Computed values

MnCoB (Fmmm), (131) surface by r²SCAN -> γ_surf 2.37 J m⁻²
DyMgPd (20-21) (P-62m, no. 189) by r²SCAN -> γ_surf 1.13 J m⁻²
zinc cobaltite (ZnCo2O4) (Fd-3m, no. 227), (111) face, without spin polarization by r²SCAN -> γ_surf 2.33 J m⁻²
Si2BAs (102) (I-42d, no. 122) by r2SCAN+rVV10 -> γ_surf 1.84 J m⁻²
ErMnAl (013) (Imma, no. 74) by r²SCAN -> γ_surf 1.45 J m⁻²
cubic Laves phase LaMg2 (210) by r²SCAN -> γ_surf 0.95 J m⁻²
Ti2InN MAX phase (10-11) by r²SCAN -> γ_surf 1.69 J m⁻²
Ba3Ta2O8 (211) (I4_1/a, no. 88) by r²SCAN -> γ_surf 0.63 J m⁻²
Mg4Ag3 (I4/mmm), (105) surface by r²SCAN -> γ_surf 0.99 J m⁻²
Sc6Fe2Al (Immm), (101) surface by r²SCAN -> γ_surf 1.51 J m⁻²
Zr3GaO (132) (Cmcm, no. 63) by r²SCAN -> γ_surf 1.85 J m⁻²
Cu3Au-type HfIr3 (221) by r²SCAN -> γ_surf 2.93 J m⁻²
TaMo4 (121) (I4/m, no. 87) by r²SCAN -> γ_surf 3.33 J m⁻²
edgarbaileyite (Hg6Si2O7), (10-1) face by r²SCAN -> γ_surf 0.43 J m⁻²
BaAl2Te4 (P4/nbm), (110) surface by r2SCAN+rVV10 -> γ_surf 0.44 J m⁻²
BaLa2O4 (211) (Fd-3m, no. 227) by r²SCAN (remark: may be polar) -> γ_surf 0.93 J m⁻²
MgTiN2 (10-14) (R-3m, no. 166) by r²SCAN -> γ_surf 1.21 J m⁻²
Si2ON2 (Cmc21), (221) surface by r2SCAN+rVV10 (remark: may be polar) -> γ_surf 2.77 J m⁻²
CsCl-type cobalt monoaluminide (110) by r2SCAN+rVV10 -> γ_surf 2.64 J m⁻²
Sr6Sb3O (221) (Cmc2_1, no. 36) by r2SCAN+rVV10 -> γ_surf 0.50 J m⁻²
BiMg2InN4 (010) (Pmn2_1, no. 31) by r²SCAN -> γ_surf 1.15 J m⁻²
ZnAlON (012) (Pmc2_1, no. 26) by r²SCAN (remark: may be polar) -> γ_surf 1.91 J m⁻²
SrSn3Se4 (001) (Pm, no. 6) by r2SCAN+rVV10 (remark: may be polar) -> γ_surf 0.39 J m⁻²
NbMo3 (121) (Immm, no. 71) by r²SCAN -> γ_surf 3.19 J m⁻²
defect chalcopyrite zinc indium selenide (110) by r²SCAN (remark: may be polar) -> γ_surf 0.55 J m⁻²
Ag2GeTe2S (Cmc21), (201) surface by r2SCAN+rVV10 (remark: perhaps lowered by a distortion) -> γ_surf 0.34 J m⁻²
CaPbTe2 (10-11) (R-3m, no. 166) by r²SCAN -> γ_surf 0.39 J m⁻²
CdIn2GeAs4 (110) (I-42m, no. 121) by r2SCAN+rVV10 -> γ_surf 0.70 J m⁻²
CsCl-type OsAl (210) by GGA-PBEsol -> γ_surf 2.91 J m⁻²
VB3 (40-1) (C2/m, no. 12) by r²SCAN -> γ_surf 3.11 J m⁻²
CdSb2O6 (0001) (P-31m, no. 162) by r2SCAN+rVV10 (remark: may be polar) -> γ_surf 1.91 J m⁻²
SbTeSe3 (P21/m), (011) surface by r2SCAN+rVV10 (remark: perhaps lowered by a distortion) -> γ_surf 0.18 J m⁻²